Computed values

gamma′-Ni3Ga
functional: AM05
N(E) within ~0.2 eV of E_F: 0.987 states/eV per atom
⟨v_F⟩: 2.295 10⁵ m/s
degree of spin polarisation around E_F: -36.19 %
largest local magnetic moment (spin contribution): 0.250 Bohr magnetons

cubic Ca4Au (space group Pm-3m)
functional: MS2
N(E) within ~0.2 eV of E_F: 0.995 states/eV per atom

cubic Co3Ge (space group Pm-3m)
functional: WC
N(E) within ~0.2 eV of E_F: 1.683 states/eV per atom
⟨v_F⟩: 1.355 10⁵ m/s
degree of spin polarisation around E_F: -75.91 %
largest local magnetic moment (spin contribution): 1.082 Bohr magnetons

orthorhombic TiGaSi (space group Cmcm), biaxial ε_∥ = +1.2%, (001) plane
functional: HISS
N(E) within ~0.2 eV of E_F: 0.305 states/eV per atom
E_strained − E_unstrained: 3.451 meV/atom
average in-plane stress (tensile positive): 3.212 GPa

orthorhombic ZrNb3C2N2 (space group Pmmm)
functional: WC
N(E) within ~0.2 eV of E_F: 0.386 states/eV per atom

ZrRh2Zn (space group Fm-3m), on the lattice of TiRh2Zn
functional: rMS-RPBEl
N(E) within ~0.2 eV of E_F: 0.160 states/eV per atom
⟨v_F⟩: 5.481 10⁵ m/s

orthorhombic CrIrSe (space group Cmcm)
functional: optB88-vdW
N(E) within ~0.2 eV of E_F: 0.465 states/eV per atom

cubic Co2Si (space group Fm-3m), biaxial ε_∥ = +1%, (001) plane
functional: r2SCAN+rVV10
N(E) within ~0.2 eV of E_F: 1.252 states/eV per atom
⟨v_F⟩: 3.073 10⁵ m/s
degree of spin polarisation around E_F: -59.90 %
largest local magnetic moment (spin contribution): 0.523 Bohr magnetons
E_strained − E_unstrained: 1.945 meV/atom
average in-plane stress (tensile positive): 2.584 GPa

tetragonal Zr2RuIn (space group P4/mmm), constrained to the Zr2FeIn lattice
functional: HISS
remark: doubtful: it relaxed to a cell whose proportions differ from the given one's by over 8%
N(E) within ~0.2 eV of E_F: 0.741 states/eV per atom
⟨v_F⟩: 3.413 10⁵ m/s

tetragonal MnRh2Al3 (space group P4/mmm), +1.5% biaxial strain parallel to (001), zero out-of-plane strain
functional: LDA
N(E) within ~0.2 eV of E_F: 0.482 states/eV per atom
degree of spin polarisation around E_F: -65.88 %
largest local magnetic moment (spin contribution): 1.482 Bohr magnetons
E_strained − E_unstrained: 8.124 meV/atom
average in-plane stress (tensile positive): 6.795 GPa

orthorhombic Ti3Ir (space group Immm)
functional: r2SCAN+rVV10
N(E) within ~0.2 eV of E_F: 0.978 states/eV per atom
⟨v_F⟩: 2.922 10⁵ m/s

FeB-type TiSi, biaxial ε_∥ = -0.5%, (001) plane
functional: r2SCAN
N(E) within ~0.2 eV of E_F: 0.275 states/eV per atom
E_strained − E_unstrained: 0.790 meV/atom
average in-plane stress (tensile positive): -1.698 GPa

Hf3S4Te2 (space group C2/m), -2% biaxial strain in the (100) plane
functional: HSE06+D3(BJ)
N(E) within ~0.2 eV of E_F: 0.092 states/eV per atom
E_strained − E_unstrained: 5.062 meV/atom
average in-plane stress (tensile positive): -1.649 GPa

IrCd2 (space group Fm-3m)
functional: vdW-DF-C09
N(E) within ~0.2 eV of E_F: 0.394 states/eV per atom
⟨v_F⟩: 6.468 10⁵ m/s

cubic HfRhPdSn (space group F-43m)
functional: LDA
N(E) within ~0.2 eV of E_F: 0.577 states/eV per atom
⟨v_F⟩: 3.963 10⁵ m/s

cubic TiMoNbIr (space group F-43m)
functional: r2SCAN+SOC
N(E) within ~0.2 eV of E_F: 0.537 states/eV per atom
⟨v_F⟩: 2.651 10⁵ m/s

orthorhombic Si2Te (space group Cmcm), under an applied pressure of 8 GPa
functional: SCAN+rVV10
N(E) within ~0.2 eV of E_F: 0.223 states/eV per atom

orthorhombic TiV2Ru (space group Immm)
functional: optB88-vdW
N(E) within ~0.2 eV of E_F: 0.674 states/eV per atom
⟨v_F⟩: 4.387 10⁵ m/s

monoclinic In2SnBi2 (space group C2/m)
functional: MS-B86bl
remark: doubtful
N(E) within ~0.2 eV of E_F: 0.451 states/eV per atom

TaPt2 (space group I4/mmm)
functional: HISS+SOC
N(E) within ~0.2 eV of E_F: 0.279 states/eV per atom
⟨v_F⟩: 6.490 10⁵ m/s

monoclinic MoTeS4 (space group P2/m), biaxial ε_∥ = +1%, (100) plane
functional: rVV10
remark: doubtful: it relaxed to a cell whose proportions differ from the given one's by over 8%
N(E) within ~0.2 eV of E_F: 0.523 states/eV per atom
degree of spin polarisation around E_F: -14.34 %
largest local magnetic moment (spin contribution): 0.507 Bohr magnetons
E_strained − E_unstrained: 1.913 meV/atom
average in-plane stress (tensile positive): 1.329 GPa

orthorhombic Ni4GaAlSn2 (space group Pmmm)
functional: LDA
N(E) within ~0.2 eV of E_F: 0.303 states/eV per atom

rhombohedral BaIrF6 (space group R-3m), +1.5% biaxial strain parallel to (11-20), zero out-of-plane strain
functional: v2-sregTM
N(E) within ~0.2 eV of E_F: 0.758 states/eV per atom
degree of spin polarisation around E_F: -99.38 %
largest local magnetic moment (spin contribution): 0.713 Bohr magnetons

cubic NiPtAl2 (space group Fm-3m)
functional: PBEsol
N(E) within ~0.2 eV of E_F: 0.387 states/eV per atom
⟨v_F⟩: 7.971 10⁵ m/s
arithmetic mean of the Voigt and Reuss shear moduli: 47.95 GPa
modulus of elasticity (Hill average): 132.6 GPa
elastic constant C11: 206.2 GPa
elastic constant C12: 178.1 GPa